Calculations on randomly placed Sn atoms on Ta sites in Ta (Im-3m) (6.0 per 100 lattice sites) with r²SCAN on PBEsol geometries yield an electronic density of states at the Fermi energy, N(EF) of 1.0 states/(eV atom).

With r²SCAN on PBEsol geometries, we obtain for randomly distributed Mo_Si substitutional defects in MoSi2 (I4/mmm, tetragonal) (12.2 per 100 lattice sites, i.e. 18% of the Si sublattice, ferromagnetic initialization) (remark: run without spin, though such a defect may be magnetic; a cell changed shape, which a film might not allow; this functional tends to overestimate metals' moments; relaxed without spin) an electronic density of states at the Fermi energy, N(EF) of 0.33 states/(eV atom).

Calculations on randomly distributed Ni_W substitutional defects in W (Im-3m, cubic) (c = 3.0/100 per lattice site) with r²SCAN on PBEsol geometries yield an electronic density of states at the Fermi energy, N(EF) of 0.46 states/(eV atom).

With LDA on PBEsol geometries, we obtain for randomly distributed Ag_Co substitutional defects in CoSi2 (Fm-3m, cubic) (concentration 36% on the cobalt sublattice, 12.1 per 100 sites overall) an electronic density of states at the Fermi energy, N(EF) of 0.29 states/(eV atom).

With PBEsol on rescaled r²SCAN geometries, we obtain for a freestanding (100) thin film (t = 0.56 nm) of PdSi (Pnma, orthorhombic) (8-atomic-layer slab, Si-terminated on both sides, unrelaxed spacing of 0.97 Å to the subsurface Pd layer) an electronic density of states at the Fermi energy, N(EF) of 0.500 states/(eV atom).

Calculations on a free-standing 0.59 nm diameter [100] nanowire of OsAl (Pm-3m) (6 atoms per repeat, as Al3Os3) with PBEsol on rescaled r²SCAN geometries (remark: its moments gain little, and may vanish with more k-points) yield an electronic density of states at the Fermi energy, N(EF) of 1.07 states/(eV atom).

Calculations on randomly distributed Sn_Ir substitutional defects in Ir (Fm-3m, cubic) (c = 2.9/100 per lattice site) with PBEsol yield an electronic density of states at the Fermi energy, N(EF) of 0.88 states/(eV atom).

Calculations on randomly distributed F_Al substitutional defects in Al (Fm-3m, cubic) (c = 2.9/100 per lattice site) with r²SCAN on PBEsol geometries (remark: many defects may have changed form on relaxing) yield an electronic density of states at the Fermi energy, N(EF) of 0.36 states/(eV atom).

With r²SCAN on PBEsol geometries, we obtain for Si lattice sites left vacant at random in TiSi (Pnma, orthorhombic) (3.1 per 100 lattice sites, i.e. 6% of the Si sublattice, ferromagnetic initialization) (remark: this functional tends to overestimate metals' moments; relaxed without spin) an electronic density of states at the Fermi energy, N(EF) of 0.47 states/(eV atom).

Calculations on a freestanding 0.95-nm-diameter nanowire oriented along the [001] direction of TiSi2 (Cmcm, orthorhombic) (modeled as a periodic Ti6Si12 cell of 18 atoms) with RPBE on rescaled r²SCAN geometries (remark: its moments gain little, and may vanish with more k-points) yield an electronic density of states at the Fermi energy, N(EF) of 0.490 states/(eV atom).

With r²SCAN on PBEsol geometries, we obtain for structurally amorphous CoSi (rapid quench from the liquid, moments initialised ferromagnetically) (remark: this functional tends to overestimate metals' moments; a learned potential made the glass) a D(EF) of 0.38 states/(eV atom) and an energy above the P213 crystal of 0.268 eV/atom.

With RPBE on rescaled r²SCAN geometries, we obtain for a freestanding (110) thin film (t = 0.42 nm) of Al2Pt (Fm-3m, cubic) (2-layer slab) an electronic density of states at the Fermi energy, N(EF) of 0.971 states/(eV atom).

With LDA on PBEsol geometries, we obtain for randomly distributed Zn_Si substitutional defects in NiSi (Pnma, orthorhombic) (concentration 12% on the silicon sublattice, 6.2 per 100 sites overall) (remark: a cell changed shape, which a film might not allow) an electronic density of states at the Fermi energy, N(EF) of 0.25 states/(eV atom).

With LDA on PBEsol geometries, we obtain for randomly distributed F_N substitutional defects in TiN (Fm-3m, cubic) (concentration 24% on the nitrogen sublattice, 12.0 per 100 sites overall) an electronic density of states at the Fermi energy, N(EF) of 0.49 states/(eV atom).

Calculations on randomly distributed Ni_Cu substitutional defects in Al2Cu (I4/mcm, tetragonal) (concentration 74% on the copper sublattice, 24.8 per 100 sites overall) with PBEsol yield an electronic density of states at the Fermi energy, N(EF) of 0.40 states/(eV atom).

With PBEsol, we obtain for structurally amorphous W54N36O10 (from a melt-quench simulation) (remark: a learned potential made the glass) a D(EF) of 0.42 states/(eV atom).

With PBEsol on rescaled r²SCAN geometries, we obtain for a freestanding 1.25-nm-diameter nanowire oriented along the [0001] direction of Al3Pd2 (P-3m1, trigonal) (modeled as a periodic Al24Pd16 cell of 40 atoms) an electronic density of states at the Fermi energy, N(EF) of 0.362 states/(eV atom).

With RPBE on rescaled r²SCAN geometries, we obtain for a freestanding (10-11) thin film (t = 0.74 nm) of VSi2 (P6222, hexagonal) (16 atomic layers, symmetric Si termination, as-cut d12 = 0.60 Å to the subsurface Si layer) (remark: functionals differ widely on its moments) an electronic density of states at the Fermi energy, N(EF) of 0.795 states/(eV atom).

Calculations on amorphous W48B12N40 (melt-quenched) with PBEsol (remark: some light atoms bonded to each other; not fully relaxed; a learned potential made the glass) yield a D(EF) of 0.37 states/(eV atom).

Calculations on a freestanding (110) thin film (t = 2.27 nm) of RuSi (Pm-3m, cubic) (11-layer slab) with RPBE on rescaled r²SCAN geometries yield an electronic density of states at the Fermi energy, N(EF) of 0.231 states/(eV atom).

With r²SCAN, we obtain for a freestanding (112) thin film (t = 1.17 nm) of HfAl3 (I4/mmm, tetragonal) (D0_22 structure, 5 atomic layers thick) an electronic density of states at the Fermi energy, N(EF) of 0.383 states/(eV atom).

Calculations on a freestanding (101) thin film (t = 0.36 nm) of Al3Os2 (I4/mmm, tetragonal) (6 atomic layers, symmetric Al termination, as-cut d12 = 0.59 Å to the subsurface Al layer) with r²SCAN yield an electronic density of states at the Fermi energy, N(EF) of 0.425 states/(eV atom).

With LDA on PBEsol geometries, we obtain for disorder due to antisite defects in AlNi3 (Pm-3m, cubic) (S = 0.00, where S = 1 is full order and S = 0 a random alloy, magnetic moments started ferromagnetic) (remark: any ferromagnetism of this host is weak, and may not be real) an electronic density of states at the Fermi energy, N(EF) of 0.95 states/(eV atom) and a total energy per atom referenced to the perfect lattice of 0.128 eV per atom.

Calculations on antisite disorder in ScSi (Cmcm) (long-range order parameter 0.75, where 1 is ordered and 0 random) with LDA on PBEsol geometries (remark: the lattice partly rebuilt itself on relaxing; a cell changed shape, which a film might not allow; not fully relaxed) yield an electronic density of states at the Fermi energy, N(EF) of 0.67 states/(eV atom) and a total energy per atom referenced to the perfect lattice of 0.287 eV per atom.